compound & case & method & remark & theoretical HOMO–LUMO gap of the product cell at Γ [eV] \\
\hline
La$_{2}$Si$_{2}$O$_{7}$ in the amorphous state & reaction La-O + HBr → La-Br + H-O of one molecule with one La-O bond, single typical site, bond length 2.52 Å, first shell of target La: 8 O, of leaving O: 1 Si and 3 La, angles to the bond at O: 96°, 113°, 125° & PBE0-D3(BJ) on r2SCAN+rVV10 geometries & a learned potential made the glass; the molecule falls apart with no barrier; the attacked bond doesn't fully break & 6.31 \\